First-principles data

Cs2SeI4 in I4/mmm, +1.2% biaxial strain in the (001) plane / r²SCAN+D3(BJ) / static k value 6.8
orthorhombic In6P2As3Sb in #25 / PBEsol / lowest q = 0 optical phonon frequency ν_opt (minus sign if imaginary) 35.66 1/cm / κl,avg (300 K) 11.92 W/mK / directionally averaged lattice thermal conductivity at 300 K without isotope scattering 11.94 W/mK